Computed values

| formula | system | theory | remark | result |
|---|---|---|---|---|
| (0001) face of bare cobalt | ordered monolayer of the phosphonic acid C4H11O3P (R-PO(OH)2 → RPO3* + H2, R = butyl), 1-molecule cell, 3.81 molecules/nm² | rev-vdW-DF2 | this kind of calculation missed its lab check; such changes were mostly too negative | change in work function on coating -0.87 eV |
| bare tungsten(110) | reaction MoCl5 → MoCl4* + Cl* at a full inhibitor layer of trimethylamine (bound by NMe3 → C3H8N* + ½ H2; 3.4 per nm²), less one molecule per cell,, 1.48 nm² surface unit cell, gas-phase pressure of 10 Pa | transition-state theory on rev-vdW-DF2//r²SCAN+rVV10 | not checked against measurements; an unconfirmed saddle; with estimated vibrations | log10 of the reaction probability per collision (400 °C) 0.0 |
| zb-GaN:Mg,Nb with Mg on 16.7% and Nb on 8.33% of cation sites | stress-free, Ga36Mg8Nb4N48 SQS supercell, one configuration | r²SCAN | not checked against measurements | energy relative to the wurtzite phase 79.8 meV per formula unit |
| SiH4 on bare θ-TaN(0001) with an Ta outermost layer | molecularly adsorbed at 1.12 per nm² | vdW-DF2 | the same calculation in r2SCAN+rVV10 missed its lab check; the surface is metastable, as it has a lower form; at best metastable, as a reacted form is lower in r2SCAN+rVV10 | adsorption energy (negative if bound) -1.86 eV |